Simulation summary

Task: estimate the DFT (LDA) result for Ni2ZnLi3Na3O6 in P31m, no. 157 (remark: doubtful: it includes the strain energy of another functional's geometry).
Answer: E_mix (ref. NaLiZnO2 and NaLiNiO2, both P3m1) 24.86 meV per atom